First-principles data

Cd6ZnMgS3Se5 [No. 8] by DFT (LDA) → me* 0.10 m₀
rock-salt SrS [Fm-3m] by DFT-PBE → a-axis lattice constant 6.056 Å [lab value: a = 6.02 Å (298 K)]
TiTaO4 [I41md] by r2SCAN+rVV10 → formation energy from the elements -3.20 eV atom⁻¹
Hg4CdS5(100) [No. 119], thickness t = 6.4 Å by MACE-MPA-0 (machine-learned potential) → E_surf 0.23 J/m²
LaYAl2O6 [R32], neutral Y-on-Al antisite, 40-atom cell, from the pure elements by PET-OMat-S+D3(BJ) (machine-learned potential) → energy of formation 1.39 eV
GaPb3 [P63/mmc], neutral Pb-on-Ga antisite, 24-atom cell, Ga-rich by LAK (remark: doubtful: it includes the strain energy of another functional's geometry) → energy of formation -0.35 eV
cuprite-type Ag2O [Pn-3m] by DFT-PBE (remark: doubtful: the gap is so narrow that the bands may be crossed or inverted) → theoretical band-gap energy 0.12 eV [lab value: band gap 1.2 eV]
AlGa2InAs4 [No. 156], neutral antisite As on the Ga sublattice (As_Ga) (site 2 of 2), 32-atom supercell, elemental reference states by PBE+D3(BJ) (remark: doubtful: it includes the strain energy of another functional's geometry) → energy of formation 1.89 eV
Co2FeVN [No. 47] by DFT-PBEsol → atomic volume 10.2 A^3/atom
Nb4C3(11-20) [No. 160], thickness t = 7.8 Å by DFT-PBEsol → average nearest-neighbor distance 2.096 Å, height difference between the highest and lowest nuclei in the film 6.201 Å, minimum interatomic distance 2.010 Å
W2TaN3 [No. 187], neutral vacant N site (Va_N) (next to 3 Ta and 3 W), 24-atom supercell, elemental reference states by PET-OMAD-S (machine-learned potential) → energy of formation 2.02 eV
PtCdF6 [No. 148] by DFT-PBE → theoretical widest band gap in the vicinity of the Fermi level 2.099 eV, theoretical HOMO-LUMO energy gap ΔEHL 2.099 eV
Ta2Se(100) [No. 129], thickness t = 5.0 Å by rev-vdW-DF2 → work function 4.02 eV
fcc Ag(111), thickness t = 9.6 Å by DFT-PBEsol → work function 4.62 eV [lab value: work function 4.5 eV (single crystal, (111) face, 298 K, UPS secondary electron cutoff)]
Ti4N4SO [No. 8], C atom occupying a N lattice site (C_N) (site 1 of 2), substituted fraction x = 1/12 by HSE06+D3(BJ) (remark: doubtful) → theoretical widest band gap in the vicinity of the Fermi level 1.593 eV
rock salt SnAs [No. 225], Ge atom occupying an As lattice site (Ge_As), substituted fraction x = 1/16 by DFT-PBE → a-axis lattice constant 5.806 Å, average of the 6 shortest interatomic distances from the doping site 2.897 Å, ΔV/V (per-atom volumes) -0.105 %
CaB6(110) [No. 221], thickness t = 8.8 Å by MS2 (remark: doubtful: it includes the strain energy of another functional's geometry) → E_surf 3.25 J/m²
AlMn2Ta(110) [No. 225], thickness t = 8.4 Å by DFT (LDA) (remark: doubtful: it includes the strain energy of another functional's geometry) → E_surf 3.07 J/m²
Cd3ZnO4 [No. 221] by DFT-PBE → crystallographic density Dx 7.548 g/cc, average nearest-neighbor distance 2.341 Å, a-axis lattice constant 4.682 Å, mean Cd–neighbor distance (6 nearest neighbors) 2.341 Å, mean Zn–neighbor distance (6 nearest neighbors) 2.341 Å
Fe3Co [P4/mmm] by DFT (LDA) → DOS within ~0.4 eV of EF 0.617 states/eV per atom, spin polarization around the Fermi energy -9.22 %, largest local spin magnetic moment μ_spin 2.627 μ_B
GaAl5As6 [Pmm2], neutral As vacancy (site 2 of 4), 24-atom cell, from the pure elements by PET-OMat-S (machine-learned potential) → energy of formation 3.51 eV
NiCo(11-20) [No. 166], thickness t = 6.1 Å by DFT-PBEsol → work function 4.59 eV
SnHfS2Se2 [No. 156], vanadium atom occupying a Sn lattice site, substituted fraction x = 1/4 by PBE+D3(BJ) → a-axis lattice constant 3.687 Å, unit-cell parameter c 11.71 Å, average of the 6 shortest interatomic distances from the doping site 2.474 Å, ΔV/V (per-atom volumes) -2.217 %
ZrHfN2 [No. 12], C atom occupying a N lattice site (C_N) (next to 2 Hf and 4 Zr), 25% C doping by DFT-r2SCAN → DOS within ~0.4 eV of EF 0.268 states/eV per atom
NbTiN2(11-20) [No. 187], thickness t = 8.8 Å by DFT-PBEsol → DOS within ~0.2 eV of EF 0.585 states/eV per atom, spin polarization around the Fermi energy 16.48 %, largest local spin magnetic moment μ_spin 0.439 μ_B
NaPt2Se3 [P63mc], neutral Na-on-Pt antisite (6-fold site), 24-atom cell by revTPSS (remark: doubtful: the moment doesn't fit the electron count, so bands are partly filled on this k-mesh) → total magnetization of the cell 0.777 μ_B, largest local spin magnetic moment μ_spin 0.194 μ_B
MnP-type NiSi(110), thickness t = 7.0 Å by DFT-PBEsol → average nearest-neighbor distance 2.205 Å, height difference between the highest and lowest nuclei in the film 6.071 Å, minimum interatomic distance 2.143 Å
CoTiSi(010) [No. 62], thickness t = 5.5 Å by DFT-PBEsol → average nearest-neighbor distance 2.349 Å, height difference between the highest and lowest nuclei in the film 3.894 Å, minimum interatomic distance 2.279 Å
RuNiAl4 [R-3m] by LAK → DOS within ~0.4 eV of EF 0.471 states/eV per atom
HfZrGe2O8 [I-4m2] by DFT (LDA) → incompressibility 226 GPa
cubic AlN(110) [No. 216], thickness t = 6.2 Å by PET-OMAD-S (machine-learned potential) → E_surf 2.34 J/m²
Cd4Mg2S5Se [No. 156], Au atom occupying a Mg lattice site (Au_Mg) (next to 1 S and 3 Se), substituted fraction x = 1/6 by r2SCAN+rVV10 (remark: doubtful) → total magnetization of the cell 1 μ_B, largest local spin magnetic moment μ_spin 0.244 μ_B